DFT results

r2SCAN-D4//PBE0-D3(BJ) predicts that the gas-phase reaction Zn(OEt)2 + H2S → Zn(OEt)(SH) + EtOH (remark: not checked against measurements; the reactants first form a complex; the barrier from the reactants' complex may be much higher) has an activation enthalpy at 298 K (one step, from separated reactants) of -30.6 kJ/mol.
PBEsol on rescaled r2SCAN geometries predicts that a free-standing (010) slab, 0.9 nm thick, of PtSi (space group Pnma) (5 atomic layers) (remark: this method missed its lab check on elements' work functions) has a work function of 5.00 eV.
optB86b-vdW gives a 5-layer stack of InSe in AbbA BccB AbbA BccB AbbA stacking (sites lettered from the bottom, anions in capitals) (remark: not checked against measurements) a mean electrostatic potential at layer 2's atoms minus layer 1's (from the bottom) of 9.9 mV, a mean electrostatic potential at layer 3's atoms minus layer 2's (from the bottom) of 13.5 mV, a mean electrostatic potential at layer 4's atoms minus layer 3's (from the bottom) of -13.5 mV and a mean electrostatic potential at layer 5's atoms minus layer 4's (from the bottom) of -9.9 mV.
r2SCAN+rVV10 gives (2,4-dimethylpentadienyl)(ethylcyclopentadienyl)ruthenium adsorbed on a full inhibitor layer of butylphosphonic acid (bound by BuPO3H2 + OH* → PC4H10O3* + H2O; 3.4 per nm²), less one molecule per cell, on amorphous SiO2 with 4.1 OH per 100 Å² of surface (1.45 nm² cell) (remark: one patch of a glass that a learned potential made; the slab has a lower form) a shortest distance from the molecule's H to an inhibitor's O of 2.34 Å, a height of the precursor's Ru above the undisturbed layer's top heavy atom of -0.5 Å and a net Bader charge of the adsorbed molecule of 0.01 e.
ωB97M(2)//PBE0-D3(BJ) predicts that the gas-phase reaction SiH3(iPr) → SiH3 + iPr has a bond dissociation enthalpy at 298 K of 345.9 kJ/mol.
DD-PBE0 gives N on O's site in amorphous Ga-Zn oxide (Ga:Zn = 1:1) (at an O site originally bonded to Ga at 1.80 Å, Zn at 1.85 Å, Zn at 1.96 Å, Fermi level at the conduction band minimum, against ½N2 and ½O2) (remark: a learned potential made the glass; not checked against measurements, and a related check on crystals missed; one site in one model) a formation energy (charge +1) of 6.72 eV and a formation energy (charge -1) of 3.13 eV.
ωB97M-V//ωB97X-D3(BJ) predicts that gaseous BBr2(NCMe) (name: (acetonitrile)dibromoboron) (remark: not checked against measurements) has an adiabatic electron affinity of 1.74 eV.
HSE06 ΔSCF on r2SCAN+rVV10 geometries gives a C atom (in C3H9Si; bonded to 3 H and Si; one of 3 alike) of the adsorbed product of the step Si-H* + SiMe3(NMe2) → Si-SiMe3* + HNMe2 on hydrogen-terminated silicon (111) with one hydrogen atom on each outermost silicon atom (coverage 0.87 per nm²) (remark: its lab check passed, but had no case like this; the product may have lower forms) a core-level C 1s binding energy (from the vacuum level of the adsorbate-free surface, calibrated to one measured line) of 288.73 eV.
r2SCAN-D4//ωB97X-D3(BJ) gives the gas-phase ion-pair formation e⁻ + GaMe2(NSi2H6) → GaMe2⁺ + NSi2H6⁻ + e⁻ (remark: not checked against measurements) a thermochemical threshold energy at 0 K of 7.20 eV.
transition-state theory on optB88-vdW//r2SCAN+rVV10 gives the reaction [C5H7N2]* + Ru(tmm)(CO)3 → [C5H7N2]Ru(tmm)(CO)2* + CO (Ru(tmm)(CO)3 = tricarbonyl(trimethylenemethane)ruthenium) at a full inhibitor layer of 1,3-dimethylimidazol-2-ylidene (bound by IMe → C5H7N2* + ½ H2; 3.4 per nm²) on Cu(111) (clean surface) (1.48 nm² cell, gas at 10 Pa) (remark: not checked against measurements; from a constrained structure, not a true saddle; the final products' energy is unknown; with estimated vibrations) a log10 of the net rate per site in s⁻¹, ignoring competing reactions (150 °C) of -42.6, a log10 of the net rate per site in s⁻¹, ignoring competing reactions (250 °C) of -34.6 and a log10 of the net rate per site in s⁻¹, ignoring competing reactions (350 °C) of -29.1.
LAK on r2SCAN geometries gives a Zn atom (bonded to 4 O; 3.52 Å from the defect) at interstitial H (charge -1; as H on metal; nearest metals Ga at 1.6 Å, Ga at 2.0 Å, Zn at 2.6 Å, Zn at 3.1 Å and In at 3.3 Å) in In-Ga-Zn oxide (amorphous, 2:1:3 metal atomic ratio) (remark: such values missed their lab check; a learned potential made the glass; usually not the lowest form at this charge) a quadrupole coupling C_Q of ⁶⁷Zn of -23.3 MHz.
r2SCAN+rVV10 with HSE06 band edges predicts that interstitial ruthenium in alpha-Sb2Te3 (remark: an unsure finite-size correction; a lower state may be missing; such peaks were too low in GaN; this method missed its lab check on levels) has an emission peak if radiative (electron capture at charge +1) of 0.20 eV.
r2SCAN+rVV10 gives perovskite CaTiO3 with 4 La for Ca and 4 Al for Ti in 8 formula units (one quasi-random cell, stress-free) (remark: not checked against measurements; the perovskite cell's tilts and polarity may come from its cation order) an energy relative to 0.5 perovskite CaTiO3 + 0.5 perovskite LaAlO3 of 82.5 meV per formula unit.
PBE0-D3(BJ)//ωB97X-D3(BJ) predicts that gaseous FeCl (name: iron monochloride) (remark: not checked against measurements; a ground state's spin is unsure) has a vertical ionization energy of 8.11 eV, an adiabatic ionization energy of 7.97 eV, a vertical electron affinity of 1.49 eV and an adiabatic electron affinity of 1.52 eV.
RPBE gives a perfect crystal of bcc Mo (pulled normal to (310) at 0 K with the lateral lattice held and no shear, in its smallest cell, which allows no slip, tension positive) a normal stress (at 0% strain) of -0.2 GPa, a normal stress (at 3% strain) of 11.3 GPa, a normal stress (at 6% strain) of 20.4 GPa, a normal stress (at 9% strain) of 27.4 GPa, a normal stress (at 12% strain) of 32.4 GPa and a normal stress (at 15% strain) of 35.3 GPa.
DD-RSH-CAM gives chlorine incorporated on the oxygen sublattice in tetragonal ZrO2 (remark: this method missed its lab check) a highest stable charge of 1 e and a lowest stable charge of -1 e.